* dissociation of adsorbed SiN(CH3)2 into adsorbed N(CH3)2 and Si on W(110): rev-vdW-DF2 N-Si distance in the transition state (breaking bond) 2.65 Å, magnitude of the transition state's imaginary frequency (rigid slab) 105 cm-1, net Bader charge on the adsorbate in the transition state -0.53 e, zero-point correction to the forward barrier -0.05 eV
* SiN(C(CH3)(NCH3))(CH3)* → Me-amd* + Si* on Ir(111), Me-amd: N,N'-dimethylacetamidinate: rev-vdW-DF2 N-Si distance in the transition state (breaking bond) 2.43 Å, magnitude of the transition state's imaginary frequency (rigid slab) 123 cm-1, net Bader charge on the adsorbate in the transition state 0.71 e, zero-point correction to the forward barrier -0.03 eV
* SiClN(CH3)2* → N(CH3)2* + SiCl* step on the Si-terminated IrSi(011) surface, indexed with b < a < c: rev-vdW-DF2 N-Si distance in the transition state (breaking bond) 2.68 Å, magnitude of the transition state's imaginary frequency (rigid slab) 143 cm-1, net Bader charge on the adsorbate in the transition state 0.11 e, zero-point correction to the forward barrier -0.05 eV
* surface reaction SiH2N(C(CH3)(NCH3))(CH3)(ads) → Me-amd(ads) + SiH2(ads) on NiSi2(111) (Si termination), Me-amd: N,N'-dimethylacetamidinate: rev-vdW-DF2 N-Si distance in the transition state (breaking bond) 2.86 Å, magnitude of the transition state's imaginary frequency (rigid slab) 77 cm-1, net Bader charge on the adsorbate in the transition state -0.48 e, zero-point correction to the forward barrier -0.05 eV
* SiN_ads → N_ads + Si_ads step on the Si-terminated TaSi2(10-12) surface: rev-vdW-DF2 N-Si distance in the transition state (breaking bond) 3.93 Å, magnitude of the transition state's imaginary frequency (rigid slab) 64 cm-1, net Bader charge on the adsorbate in the transition state -1.51 e, zero-point correction to the forward barrier -0.01 eV
* Langmuir–Hinshelwood step SiN(CH3)2* + H* → HN(CH3)2* + Si* on Si-terminated tetragonal WSi2(112): rev-vdW-DF2 (remark: the saddle is only one stage's, and another may be higher; DFT didn't follow the whole path) N-Si distance in the transition state (breaking bond) 1.84 Å, N-H distance in the transition state (forming bond) 1.40 Å, magnitude of the transition state's imaginary frequency (rigid slab) 1253 cm-1, net Bader charge on the adsorbate in the transition state 0.06 e, zero-point correction to the forward barrier -0.05 eV
* SiF2N(CH3)2* → N(CH3)2* + SiF2* on the Si-terminated C49-TiSi2(021) surface (a < c < b): rev-vdW-DF2 N-Si distance in the transition state (breaking bond) 3.54 Å, magnitude of the transition state's imaginary frequency (rigid slab) 37 cm-1, net Bader charge on the adsorbate in the transition state -0.89 e, zero-point correction to the forward barrier -0.07 eV
* SiH3N(CH3)2 dissociation into N(CH3)2 and SiH3 on the Si-terminated (011) surface of MnP-type RhSi (lattice axes b < a < c): rev-vdW-DF2 (remark: it probably has a faster way to split) N-Si distance in the transition state (breaking bond) 2.23 Å, magnitude of the transition state's imaginary frequency (rigid slab) 209 cm-1, net Bader charge on the adsorbate in the transition state -0.37 e, zero-point correction to the forward barrier -0.03 eV
* decomposition of adsorbed SiH3N(CH3)2 to adsorbed N(CH3)2 and adsorbed SiH3 on the Mo(321) surface: rev-vdW-DF2 (remark: it probably has a faster way to split) N-Si distance in the transition state (breaking bond) 2.42 Å, magnitude of the transition state's imaginary frequency (rigid slab) 195 cm-1, net Bader charge on the adsorbate in the transition state -0.90 e, zero-point correction to the forward barrier -0.06 eV
* the reaction SiClN(CH3)2* → N(CH3)2* + SiCl* on Si-terminated Mo3Si(110): rev-vdW-DF2 N-Si distance in the transition state (breaking bond) 3.10 Å, magnitude of the transition state's imaginary frequency (rigid slab) 57 cm-1, net Bader charge on the adsorbate in the transition state -0.93 e, zero-point correction to the forward barrier -0.04 eV
* the reaction SiCl2N(C(CH3)(NCH3))(CH3)* → Me-amd* + SiCl2* on Ru/Si-terminated CsCl-type RuSi(110), Me-amd: N,N'-dimethylacetamidinate: rev-vdW-DF2 N-Si distance in the transition state (breaking bond) 2.78 Å, magnitude of the transition state's imaginary frequency (rigid slab) 71 cm-1, net Bader charge on the adsorbate in the transition state -0.41 e, zero-point correction to the forward barrier -0.02 eV
* surface reaction SiH2N(C(CH3)(NCH(CH3)2))(CH(CH3)2)(ads) → iPr-amd(ads) + SiH2(ads) on the Co/Si termination of CoSi(100), iPr-amd: N,N'-diisopropylacetamidinate: rev-vdW-DF2 N-Si distance in the transition state (breaking bond) 2.33 Å, magnitude of the transition state's imaginary frequency (rigid slab) 76 cm-1, net Bader charge on the adsorbate in the transition state -0.30 e, zero-point correction to the forward barrier -0.05 eV
* reaction of adsorbed SiN(CH3)2 with adsorbed H to form adsorbed HN(CH3)2 and adsorbed Si on Si-terminated PtSi(011) (indexed with b < a < c): rev-vdW-DF2 (remark: the saddle is only one stage's, and another may be higher; DFT didn't follow the whole path) N-Si distance in the transition state (breaking bond) 3.11 Å, N-H distance in the transition state (forming bond) 1.02 Å, magnitude of the transition state's imaginary frequency (rigid slab) 138 cm-1, net Bader charge on the adsorbate in the transition state 0.64 e, zero-point correction to the forward barrier 0.08 eV
* reaction SiH3N(CH3)2* → N(CH3)2* + SiH3* on Ni-terminated δ-Ni2Si(100) (axes b < a < c): rev-vdW-DF2 (remark: it probably has a faster way to split) N-Si distance in the transition state (breaking bond) 2.17 Å, magnitude of the transition state's imaginary frequency (rigid slab) 208 cm-1, net Bader charge on the adsorbate in the transition state -0.16 e, zero-point correction to the forward barrier 0.00 eV
* SiN* → N* + Si* on Al-terminated Al3Ta(110): rev-vdW-DF2 N-Si distance in the transition state (breaking bond) 2.59 Å, magnitude of the transition state's imaginary frequency (rigid slab) 120 cm-1, net Bader charge on the adsorbate in the transition state -2.99 e, zero-point correction to the forward barrier -0.02 eV
* the reaction SiClN(CH3)2* → N(CH3)2* + SiCl* on Si-terminated TiSi(210) (axes b < c < a): rev-vdW-DF2 (remark: the saddle has no imaginary mode on a rigid slab) N-Si distance in the transition state (breaking bond) 3.44 Å, net Bader charge on the adsorbate in the transition state -0.67 e, zero-point correction to the forward barrier -0.07 eV